DFT results

Task: estimate the DFT-r2SCAN result for CaMgAgGa (space group F4̄3m).
Answer: dNN(Ca–Ag) 3.02 Å, dNN(Ca–Ga) 3.02 Å and dNN(Mg–Ag) 3.02 Å

Q: What does r²SCAN+rVV10 give for Cs₂PdAt₂Cl₄ (space group I4/mmm)?
A: The dNN(Pd–Cl) is 2.32 Å, the distance between nearest astatine atoms is 2.99 Å and the dNN(Cs–Cl) is 3.70 Å.

Task: estimate the DFT-r2SCAN result for Pu₂TcN₃ (space group Immm).
Answer: dNN(Tc–N) 1.90 Å and dNN(Pu–N) 2.29 Å

Task: estimate the DFT-r2SCAN result for Ca2Cu3ZnAs4 (space group P-4m2).
Answer: dNN(Cu–As) 2.37 Å, dNN(Zn–As) 2.55 Å and dNN(Ca–Cu) 3.20 Å

Q: What does DFT-r2SCAN give for ScAg₂Ga₂ (space group R3̄m)?
A: The dNN(Ag–Ga) is 2.65 Å and the dNN(Sc–Ga) is 2.84 Å.

Q: What does DFT-r2SCAN give for PdPt₈Al₂ (space group C2/m)?
A: The dNN(Pt–Al) is 2.59 Å and the dNN(Pd–Pt) is 2.70 Å.

Q: What does DFT-r2SCAN give for Ba₂V₂OSe₂F₂ (space group I4/mmm)?
A: The dNN(V–O) is 2.11 Å, the dNN(Ba–F) is 2.63 Å and the dNN(V–Se) is 2.72 Å.

Q: What does r²SCAN+rVV10 give for BiInTe (space group Pnma)?
A: The dNN(In–Te) is 2.85 Å and the dNN(Bi–In) is 2.89 Å.